Computed values

According to r²SCAN+rVV10, an unsupported (010) nanosheet comprising 6 cationic layers of orthorhombic Pca21-HfO2 (polar c direction, ε∥ = +3% (biaxial), both faces bare) (remark: not checked against measurements; it may have no barrier to the lower form; only metastable) has a surface stress f along the 5.19 Å cell axis (f > 0 for tension) of -2.46 N/m, a surface stress perpendicular to the 5.19 Å cell edge (tensile positive) of 1.73 N/m and a magnitude of the surface stress fxy (x along the 5.19 Å cell edge) of 0.00 N/m.